Computed values

HSE06-D3(BJ)//r2SCAN+rVV10 run on amorphous Si3N4 film surface with NH2 and NH site densities of 4.3 and 4.3 nm⁻², respectively, reaction N-H* + Ru(EtCp)2 → N-Ru(EtCp)* + EtCpH (Ru(EtCp)2 = bis(ethylcyclopentadienyl)ruthenium) at a full inhibitor layer of dichlorodimethylsilane (bound by SiMe2Cl2 + H* → SiC2H6Cl* + HCl; 2.6 per nm²), less one molecule per cell,, 1.16 nm² periodic slab model (remark: not checked against measurements; its edge-sharing tetrahedra may be unusually reactive; one patch of a glass that a learned potential made; the slab has a lower form) finished: E_TS relative to the separated reactants = 2.02 eV, surface reaction barrier starting from the adsorbed state = 3.03 eV, ΔE_TS, inhibited minus uninhibited surface, each at its best site = 0.34 eV, reaction energy to the adsorbed products, relative to the separated reactants = 0.97 eV, overall reaction energy, separated reactants to separated products = 1.91 eV
ωB97M-V//r2SCAN+rVV10 run on a-SiO2 slab with 4.1 surface OH per nm², reaction [C6H4N3]* + Hf(NMe2)4 → NMe2* + [C6H4N3]Hf(NMe2)3 (Hf(NMe2)4 = tetrakis(dimethylamido)hafnium) at a full inhibitor layer of benzotriazole (bound by benzotriazole + OH* → C6H4N3* + H2O; 2.1 per nm²), less one molecule per cell,, 1.45 nm² periodic slab model (remark: not checked against measurements; an unconfirmed saddle; one patch of a glass that a learned potential made; the reference layer relaxed to a lower form; the slab has a lower form) finished: E_TS relative to the separated reactants = -0.98 eV, surface reaction barrier starting from the adsorbed state = 0.11 eV
ωB97M-V//r2SCAN+rVV10 run on amorphous Si2N2O (1.7 NH2/nm², 3.4 OH/nm², 3.4 NH/nm²), reaction Ru(tmm)(CO)3 → Ru(tmm)(CO)2* + CO (Ru(tmm)(CO)3 = tricarbonyl(trimethylenemethane)ruthenium) at a full inhibitor layer of (dimethylamino)trimethylsilane (bound by SiMe3(NMe2) + H* → SiC3H9* + C2H7N; 2.5 per nm²), less one molecule per cell,, 1.18 nm² periodic slab model (remark: not checked against measurements; its edge-sharing tetrahedra may be unusually reactive; one patch of a glass that a learned potential made; the slab has a lower form) finished: E_TS relative to the separated reactants = 0.99 eV, surface reaction barrier starting from the adsorbed state = 1.68 eV, ΔE_TS, inhibited minus uninhibited surface, each at its best site = 0.10 eV, reaction energy to the adsorbed products, relative to the separated reactants = 0.34 eV, overall reaction energy, separated reactants to separated products = 0.64 eV
r2SCAN+rVV10 run on clean (111) surface of copper, reaction Ru(tmm)(CO)3 → Ru(tmm)(CO)2* + CO* (Ru(tmm)(CO)3 = tricarbonyl(trimethylenemethane)ruthenium) at a full inhibitor layer of ethanethiol (bound by EtSH → C2H5S* + ½ H2; 6.1 per nm²), less one molecule per cell,, 1.48 nm² periodic slab model (remark: not checked against measurements; a surface atom is drawn up, over an unknown barrier; from a constrained structure, not a true saddle) finished: E_TS relative to the separated reactants = 0.91 eV, surface reaction barrier starting from the adsorbed state = 1.44 eV, ΔE_TS, inhibited minus uninhibited surface, each at its best site = 1.67 eV
optB88-vdW//r2SCAN+rVV10 run on clean (0001) surface of ruthenium, reaction HfCp(NMe2)3 → C11H22HfN3* + H* (by C-H scission; HfCp(NMe2)3 = (cyclopentadienyl)tris(dimethylamido)hafnium) at a full inhibitor layer of bis(dimethylamino)dimethylsilane (bound by SiMe2(NMe2)2 → SiC6H17N2* + ½ H2; 1.9 per nm²), less one molecule per cell,, 1.57 nm² periodic slab model (remark: not checked against measurements) finished: E_TS relative to the separated reactants = -1.08 eV, surface reaction barrier starting from the adsorbed state = 0.48 eV, ΔE_TS, inhibited minus uninhibited surface, each at its best site = 1.10 eV, reaction energy to the adsorbed products, relative to the separated reactants = -1.87 eV
rev-vdW-DF2//r2SCAN+rVV10 run on clean TiN (100) facet, reaction Ru(EtCp)2 → C14H17Ru* + H* (by C-H scission, on the surface's metal atoms; Ru(EtCp)2 = bis(ethylcyclopentadienyl)ruthenium) at a full inhibitor layer of benzotriazole (bound by benzotriazole → C6H4N3* + ½ H2; 5.0 per nm²), less one molecule per cell,, 1.78 nm² periodic slab model (remark: not checked against measurements; from a constrained structure, not a true saddle) finished: E_TS relative to the separated reactants = 3.31 eV, surface reaction barrier starting from the adsorbed state = 3.89 eV, ΔE_TS, inhibited minus uninhibited surface, each at its best site = 2.83 eV
r2SCAN+rVV10 run on clean (110) surface of tungsten, reaction Ru(tmm)(CO)3 → C7H5O3Ru* + H* (by C-H scission; Ru(tmm)(CO)3 = tricarbonyl(trimethylenemethane)ruthenium) at a full inhibitor layer of butanal (bound by butanal → C4H7O* + ½ H2; 4.0 per nm²), 1.48 nm² periodic slab model (remark: not checked against measurements; an unconfirmed saddle; the inhibitors move aside, over an unknown barrier) finished: E_TS relative to the separated reactants = 1.71 eV, surface reaction barrier starting from the adsorbed state = 2.15 eV, ΔE_TS, inhibited minus uninhibited surface, each at its best site = 7.49 eV
rev-vdW-DF2//r2SCAN+rVV10 run on AlN(0001) with 75% of the surface Al atoms bearing NH2 and 25% bearing NH3, reaction N-H* + Hf(NO3)4 → N-Hf(NO3)3* + HNO3, 1.00 nm² periodic slab model (remark: r2SCAN+rVV10 missed its lab check on barriers; a higher saddle may lie on the way; the polar slab has an unscreened field) finished: E_TS relative to the separated reactants = 1.16 eV
rev-vdW-DF2//r2SCAN+rVV10 run on amorphous Al2O3 with 7.2 OH per nm², reaction [C2H5O]* + MoF6 → F* + [C2H5O]MoF5 at a full inhibitor layer of ethanol (bound by EtOH + OH* → C2H5O* + H2O; 5.4 per nm²), less one molecule per cell,, 1.11 nm² cell (remark: not checked against measurements; from a constrained structure, not a true saddle; one patch of a glass that a learned potential made; the slab has a lower form) finished: E_TS relative to the separated reactants = -0.28 eV, surface reaction barrier starting from the adsorbed state = 0.43 eV
HSE06-D3(BJ)//r2SCAN+rVV10 run on clean Si(001)-(2×1), reaction H2O(g) → OH* + H* (dissociative adsorption) at the two atoms of one dimer (bare Ge and bare Ge), 2.36 nm² simulation cell (remark: r2SCAN+rVV10 missed its lab check on barriers) finished: E_TS relative to separated reactants = 0.34 eV, E_a,rev = 1.50 eV
PBE0-D3(BJ) on r2SCAN+rVV10 geometries run on hydrogenated amorphous silicon carbide (SiC:H) with 42% H (modelled as Si40C44H60), reaction Si-CH3 + H2O → Si-OH + CH4 of one molecule with one Si-CH3 bond, lowest found in a search over such bonds (remark: barely checked against measurements; the glass is a bond-switching model; probably about 0.2 eV too low, to judge by coupled cluster on molecules) finished: ΔE‡ (relative to the separated gas molecule and glass) = 1.71 eV
optB88-vdW//r2SCAN+rVV10 run on a-HfO2 slab with 6.7 surface OH per nm², reaction O-H* + Hf(MeCp)2Me(OMe) → O-Hf(MeCp)2(OMe)* + CH4 (Hf(MeCp)2Me(OMe) = methoxo(methyl)bis(methylcyclopentadienyl)hafnium) at a full inhibitor layer of acetic acid (bound by AcOH + OH* → C2H3O2* + H2O; 6.7 per nm²), less one molecule per cell,, 1.19 nm² periodic slab model (remark: not checked against measurements; a lower path may exist; a spectator ligand has slipped on or left its metal; a surface atom is drawn up, over an unknown barrier; an unconfirmed saddle; one patch of a glass that a learned potential made) finished: E_TS relative to the separated reactants = 0.72 eV, surface reaction barrier starting from the adsorbed state = 1.76 eV, ΔE_TS, inhibited minus uninhibited surface, each at its best site = 1.37 eV